r²SCAN+rVV10 shifted to the HSE06 gap predicts that NaUSn2S6 (R3) has a n_⊥c (λ = 589 nm) of 3.14 and a c-axis refractive index at 589 nm of 3.06.
r²SCAN+rVV10 predicts that IrO(Se2O5)(SeO3) (Cc) has a hole eff. mass (in-plane) of 4.2 m0, a hole density-of-states effective mass of 7.0 m0, an effective density of states for holes at T = 300 K of 4.6e+20 cm^-3, a splitting between the top valence band and the next same-spin band of 0.00 eV and an absolute energy difference between the majority- and minority-spin VBMs of 0.03 eV.